First-principles data

Calculations on the recoil ejection of SiF from the surface of β-Si3N4(0001) with 6.0 NH2 and 6.0 NH per nm², then modified (NH2 replaced by F: 0.7 per nm²) (one run with SiF recoiling as a unit at an initial 21.81 eV along the outward normal, bound to the surface by 3 Si–N bonds, its Si starting 2.32 Å below the uppermost atom, 1.50 nm² supercell at 0 K) with r2SCAN molecular dynamics yield a SiF height at 5.73 fs relative to its initial position of 0.53 Å, a SiF height at 11.62 fs relative to its initial position of 1.02 Å, a SiF height at 18.99 fs relative to its initial position of 1.55 Å, a SiF height at 27.11 fs relative to its initial position of 2.03 Å, a SiF height at 37.54 fs relative to its initial position of 2.56 Å and a SiF height at 47.81 fs relative to its initial position of 3.00 Å.